Calculations on defect complex of an oxygen vacancy and an added sulfur atom near the a-La₂O₃/a-SiO₂ heterointerface (at a depth of 1.8 Å in amorphous La₂O₃ from interface 1) with TASK (remark: one site in one model; a metastable level in HSE06; the glass itself may hold the carrier; the defect moves or rebonds away from this site; includes a wider rearrangement of the stack; its depth differs with its charge; the same calculation in HSE06 missed its lab check) yield a defect level (+1/0) above E_V of a-La₂O₃ of 0.85 eV and a defect level (0/-1) above E_V of a-La₂O₃ of 4.60 eV.